DFT results

| formula | symmetry | case | method | remark | result |
|---|---|---|---|---|---|
| the reaction C2H5* → CH3* + CH2* on Rh(100) | - | - | RPBE//rev-vdW-DF2 | - | forward barrier E_a,fwd, referenced to the adsorbed reactant 1.08 eV |
| Si | - | defect pair of substitutional Ga and substitutional Au, net magnetization 2 μB (q = 0), 1 μB (q = -1) | r²SCAN | the spin is unsure | ΔQ in the one-dimensional configuration coordinate diagram (0/-1) 2.18 amu^½ Å; largest atomic displacement between the 0 and -1 charge states 0.11 angstrom |
| amorphous InGaZnO_x (In/Ga/Zn molar ratio 2/1/1) | - | O atom (bonded to 1 In and 2 Ga; 3.66 Å from the defect) at an O vacancy with one H 3.7 Å away (charge -1; as H on metal; the missing O was bonded to 1 In, 1 Ga and 1 Zn; the metals nearest to the vacant site are In at 2.2 Å, In at 2.6 Å, Ga at 3.3 Å, Zn at 3.6 Å and Ga at 3.8 Å) | r²SCAN | not checked against measurements; a learned potential made the glass; it may ionize in a larger cell; metals trap two of the electrons, and in HSE06 such forms are almost never as stable as charge +1; includes a lasting rearrangement of the glass; without the cell's charged background, about 0.2 eV higher per unit of positive charge; with the core hole its sign may differ | initial-state contribution to the O 1s binding energy shift from the average over O atoms in the defect-free film -0.17 eV; initial-state contribution to the O 1s binding energy shift, referenced to the same atom with no defect present -0.03 eV |
| monoclinic Ga2O3 | - | defect pair of a Si dopant on a Ga site and a C dopant on an O site, charge 0, spin 1/2, on the Ga site with 4 O at a mean 1.84 Å and the O site with 3 Ga at a mean 1.87 Å, about C1 symmetry, nucleus: O with 3 Ga at 1.85 to 1.93 Å, 2.76 Å from the atom with the most spin | DD-PBE0 on HSE06 geometries | - | ¹⁷O Fermi contact term -27.2 MHz; uniaxial hyperfine constant b of the oxygen-17 nucleus (A∥ = a + 2b) -6.87 MHz; quadrupolar coupling constant χ of oxygen-17 6.52 MHz; local spin population from Voronoi analysis 0.046 electrons |
| reaction Mo((CH3)3CN)2(NH)* → Mo((CH3)3CNH)((CH3)3CN)N* on Mo/N-terminated β-Mo2N(001) | - | - | RPBE//rev-vdW-DF2 | this method puts whole depositions too far uphill | reaction energy for separately adsorbed reactants and products 0.00 eV |
| amorphous In-Ga-Zn oxide (In:Ga:Zn = 5:1:6) | - | O atom (neighbours Ga at 1.92 Å (which has 5 O), Zn at 1.96 Å (4 O), In at 2.09 Å (4 O); 2.94 Å from the defect) at an O vacancy with one H 3.5 Å away (charge 0; as H on metal; the missing O was bonded to 3 In; the metals nearest to the vacant site are In at 2.0 Å, In at 2.3 Å, In at 2.5 Å, In at 2.8 Å and Zn at 3.4 Å) | LAK on r2SCAN geometries | a learned potential made the glass; it may ionize in a larger cell; this form is never the stable one in HSE06 | N_s↑ − N_s↓ in the atom's PAW sphere 0.004 electrons; p-orbital spin population in the atom's PAW sphere 0.046 electrons |
| HfSiO4 | #141 | Ge dopant on a Hf site, charge +1, spin 1/2, about C1 symmetry, nucleus: Hf with 8 O at 2.06 to 2.37 Å, 2.16 Å from the atom with the most spin | PBEsol on HSE06 geometries | - | local spin population from Voronoi analysis -0.008 electrons |
| a 5-atom Pd cluster on β-Si3N4(10-10) with 4.5 NH2 and 4.5 NH per nm² | - | lowest form found, unreacted with the surface | r2SCAN+rVV10 | this method missed its lab check | E_bind per atom, free-atom reference (positive = stable) 2.80 eV; energy cost of dividing into two surface-bound clusters with 3 and 2 atoms 2.51 eV |
| baddeleyite (ZrO2) | - | defect pair of a N dopant on an O site and a N dopant on an O site, charge +3, spin 1/2, on the O site with 3 Zr at a mean 2.09 Å and the O site with 3 Zr at a mean 2.09 Å, about C1 symmetry, nucleus: Zr with 6 O at 2.04 to 2.26 Å and 1 N at 2.49 Å, 2.49 Å from the atom with the most spin | DD-PBE0 on HSE06 geometries | - | quadrupole interaction constant eQV_zz/h for zirconium-91 -53.2 MHz; local spin population from Voronoi analysis 0.021 electrons |
| C | #227 | V on C's site at the coherent twin boundary on (111), net charge +1 e | PBEsol on r2SCAN geometries | not checked against measurements; the charge may not stay on the guest; a lower structure may be missing | E_seg at the site nearest the fault plane, negative for binding 0.245 eV; E_seg at the most stable site near the fault, negative for binding -0.427 eV |
| bulk ZrF4 | C2/c | etch reaction ZrF4(s) + N2H4(g) → ZrF4(N2H4)(g) | HSE06-D3(BJ)//r2SCAN+rVV10 | only r2SCAN+rVV10 has a lab check's verdict | net reaction energy per atom removed 1.26 eV |
| metal-ferroelectric-metal stack of (111)-oriented Pca2_1 Hf0.5Zr0.5O2 and Ir(111) electrodes at zero bias | - | 6 cation planes thick, ordered alloy, fcc Ir strained to fit the film, abrupt single-domain model, polarization counted from cubic fluorite, with 1/2 O removed and 1/2 N added for each outermost cation at its top interface, polarized toward the top interface | LDA on r2SCAN+rVV10 geometries | not checked against measurements | E_z in the film (+z along the out-of-plane polarization) -2.0 MV/cm |